With RPBE on r2SCAN geometries, we obtain for amorphous W50Si20N30 with one W atom replaced by Y (average over sites) (remark: not checked against measurements; a learned potential made the glass; some hops end in hardly any well; some hops differ from the host atom's; only 2 sites gave a value; sites were chosen for an easy hop of the host's atom) a vacancy-hop activation energy relative to W self-diffusion (migration barrier difference minus binding energy) of -0.56 eV.
Calculations on amorphous Ni55W45 with one W atom replaced by Re (average over sites) with RPBE on r2SCAN geometries (remark: the same calculation in r2SCAN missed its lab check; a learned potential made the glass; only 1 site gave a value; sites were chosen for an easy hop of the host's atom) yield a vacancy-hop activation energy relative to W self-diffusion (migration barrier difference minus binding energy) of 0.12 eV.